Computed values

r²SCAN+rVV10 predicts that the dimer-reconstructed Ge(100)-(2×1) surface, each dimer atom capped by one H, after uptake of 4.7 HCl nm⁻² (1.28 nm² cell) (remark: a rebuilt layer, which a real surface needn't reach) has a pre-modification mean Bader charge, lifted surface Ge bonded to 2 added Cl of 0.31 e, a mean net Bader charge after modification, lifted surface Ge atoms bonded to 2 added Cl atoms of 1.27 e, a ⟨d_Ge–Ge⟩ of intact back bonds prior to surface modification (lifted surface Ge bearing 2 added Cl) of 2.495 Å and a ⟨d_Ge–Ge⟩ of intact back bonds on the modified surface (lifted surface Ge bearing 2 added Cl) of 2.417 Å.